Calculated properties

| Crystal | Space group | Case | Functional | Average DOS within approximately ±0.2 eV of the Fermi level [states/eV per atom] |
|---|---|---|---|---|
| tetragonal Mg-Ag-Al compound Mg4AgAl3 | No. 123 | - | HSEsol+SOC | 0.292 |
| CdAg3 | P63/mmc | +1.5% biaxial strain in the (0001) plane | DFT-HSE06 | 0.208 |
| monoclinic tungsten hafnium telluride WHfTe4 | No. 8 | on the lattice of WVTe4 | r2SCAN-L | 0.599 |
| monoclinic hafnium palladium silicide HfPd3Si4 | No. 6 | - | DFT (LDA) | 0.337 |